We ran HSE06 on r2SCAN geometries on a single interstitial Co atom in a-GeO2 (charge state +2, averaged over cells) (remark: not checked against measurements; a learned potential made the glass) and found that its barrier to migrate 10 Å from its lowest site is 1.37 eV. When the reaction Si-O + HCl → Si-Cl + H-O of one molecule with one Si-O bond in amorphous Si4O5N2 (at one 1.63 Å bond picked for a low transition state, with the attacked Si bonded to 3 O and 1 N, and the leaving O to 2 Si at an angle of 131° to the bond) is calculated with r2SCAN+rVV10 (remark: a learned potential made the glass; rough, as the saddle's unstable mode wasn't resolved; the attacked bond doesn't fully break), the zero-point correction to the transition-state energy (relative to the free gas and the empty glass) is 0.08 eV. When the Ni_{C} defect in C (Fd-3m, #227) (charge -2, spin 1, about C3v symmetry, nucleus: C with 4 C at 1.48 to 1.55 Å, 2.63 Å from the atom with the most spin, mean of 3 alike) is calculated with HSE06, the principal ¹³C hyperfine value (smallest in size) is -4.72 MHz, the principal ¹³C hyperfine value (middle in size) is -6.73 MHz, the principal ¹³C hyperfine value (largest in size) is -6.82 MHz and the core-polarization part of the isotropic ¹³C hyperfine coupling is 0.55 MHz. We ran HSE06 on an O vacancy near the interface of SiO2 on Si0.5Ge0.5(001) strained to Si (0.9 Å into the Si0.5Ge0.5 from interface 1, total charge 0, reaction: Si-Si + HCl → Si-Cl + H-Si) (remark: one path at one site in one model; not checked against measurements) and found that its energy of the initial state relative to the neutral site alone and HCl in the gas is 0.83 eV, its energy of the transition state relative to the neutral site alone and HCl in the gas is 1.47 eV and its energy of the final state relative to the neutral site alone and HCl in the gas is -0.48 eV. We ran harmonic transition-state theory on optB88-vdW//rev-vdW-DF2 on H loss from Si2H6* to give SiH3SiH2* and H* on the Si-terminated (110) facet of Mo3Si already carrying 17.7 F adatoms per nm² (1.35 nm² surface supercell) (remark: the same calculation in rev-vdW-DF2 missed its lab check on clean surfaces' barriers; the surface itself rearranges; it may split as it lands; the layer rearranges into a higher form than its reference, and a lower one may exist) and found that its log10 of the forward rate constant in s⁻¹ (200 °C) is -16.0, its log10 of the forward rate constant in s⁻¹ (300 °C) is -11.3 and its log10 of the forward rate constant in s⁻¹ (400 °C) is -8.1. We ran r2SCAN on a F_{O}-F_{O} pair in cubic O3Sc2 (defect charge of -2) (remark: leaves out electrons in basins with no nucleus) and found that its Bader charge of O (one atom 2.9 Å from the defect's centre) is -1.35 e, its Bader charge of O (one atom 3.0 Å from the defect's centre) is -1.39 e, its Bader charge of Sc (one atom 3.1 Å from the defect's centre) is 1.83 e, its Bader charge of O (one atom 3.2 Å from the defect's centre) is -1.40 e, its Bader charge of Sc (one atom 3.6 Å from the defect's centre) is 2.08 e and its Bader charge of Sc (one atom 3.9 Å from the defect's centre) is 1.40 e. We ran transition-state theory on rev-vdW-DF2//r2SCAN+rVV10 on the reaction B(C2H5)3(g) → B(C2H5)2* + C2H5* (dissociative adsorption; B(C2H5)2 goes to the N atom and C2H5 to the Ga atom) at two bonded surface atoms (bare Ga and bare N) on clean GaN(11-20) (1.14 nm² cell) (remark: r2SCAN+rVV10 missed its lab check on barriers) and found that its log10 of the rate constant of crossing the barrier in s⁻¹ (from the adsorbed state, 700 °C) is 10.8, its log10 of the rate constant of crossing the barrier in s⁻¹ (from the adsorbed state, 900 °C) is 11.2 and its log10 of the rate constant of crossing the barrier in s⁻¹ (from the adsorbed state, 1100 °C) is 11.5. When a titanium adatom on rhodium (110) is calculated with transition-state theory on r2SCAN+rVV10 with PBEsol's prefactor (remark: this method missed its lab check on barriers; the adatom is metastable, as it's lower once it enters or rearranges the surface; the slab's magnetism may be an artefact; the prefactor is assumed, and may be tenfold off), the rate per path of exchange with a surface atom (25 °C) is 3.3e+08 s⁻¹, the rate per path of exchange with a surface atom (100 °C) is 1.8e+09 s⁻¹, the rate per path of exchange with a surface atom (250 °C) is 1.2e+10 s⁻¹ and the rate per path of exchange with a surface atom (400 °C) is 3.6e+10 s⁻¹.